DFT results

crystal & symmetry & system & functional & K$_0$ [GPa] & expt. \\
\hline
Cs$_4$CdZnSi$_2$ & #12 & - & MACE-MPA-0 (machine-learned potential) & 14 & - \\
CoB & I41/amd & - & HSE & 332 & - \\
MoPd$_4$ & #166 & - & EAM (force field) & 152 & - \\
Ag$_2$Se & #63 & - & r²SCAN & 28 & - \\
TaIr$_3$Al$_2$ & #194 & - & GGA-PBEsol & 248 & - \\
Pb7S6Te & R-3m & - & PET-MAD-S 1.6 (machine-learned potential) & 53 & - \\
NbMn$_4$Co & #216 & - & PET-OMat-S (machine-learned potential) & 219 & - \\
RhCu$_7$ & #225 & - & PET-MAD-S 1.6 (machine-learned potential) & 151 & - \\
Mg$_2$ScN & #166 & on the lattice of Mg2InN & BEEF-vdW & 64 & - \\
LiNbO$_3$ & #167 & on the lattice of LiUO3 & GGA-PBEsol & 54 & unstrained LiNbO3 (R3c): bulk modulus 115.4 GPa (single crystal, 298 K, constant E, Reuss value from measured single-crystal elastic constants) \\
Al$_2$TeS$_4$ & #12 & on the lattice of In2TeS4 & BEEF-vdW & 7 & - \\
SrLa$_2$TiO$_6$ & #148 & - & SevenNet-l3i5 (machine-learned potential) & 86 & - \\
Mg2In3 & R-3m & - & SevenNet-0 (machine-learned potential) & 39 & - \\
Hg$_2$Tl$_4$SeTe & #10 & - & r²SCAN & 18 & - \\
Ca5BiPO2 & Cm & - & MACE-MPA-0 (machine-learned potential) & 48 & - \\
Hf$_4$Ru$_8$SnGe$_3$ & #221 & - & PET-OMat-S (machine-learned potential) & 205 & - \\
Ti$_3$NbCo$_2$ & #123 & - & GGA-PBEsol & 175 & - \\
LiMgCoPb & #216 & on the lattice of LiMgPtPb & MACE-MPA-0 (machine-learned potential) & 34 & - \\
Pb2MgSn2S5 & R-3m & - & PET-OMAD-S (machine-learned potential) & 59 & - \\
ZrTeSe & #164 & on the lattice of PdTeSe & rVV10 & 85 & - \\
Ca$_2$PbBr$_6$ & #162 & - & r2SCAN+D3(BJ) & 16 & - \\
HfTa$_2$SiC$_4$ & #156 & - & GGA-PBEsol & 193 & - \\
SbGaCl6 & R-3 & - & HSE & 25 & - \\
HfTi$_3$P$_2$ & #107 & - & r²SCAN & 162 & - \\